DFT results

| crystal | symmetry | theory | result |
|---|---|---|---|
| Na3PmTb2Se6 | C2/m, No. 12 | r2SCAN+rVV10 | formation energy -1.99 eV per atom |
| Ca4Ge5Si2 | P2/m, No. 10 | r2SCAN meta-GGA | orbital-resolved DOS at EF for Ca 3d (eV⁻¹ per Ca atom) 0.36; orbital-resolved DOS at EF for Ge 4s (eV⁻¹ per Ge atom) 0.047; orbital-resolved DOS at EF for Ge 4p (eV⁻¹ per Ge atom) 0.31; orbital-resolved DOS at EF for Si 3p (eV⁻¹ per Si atom) 0.26 |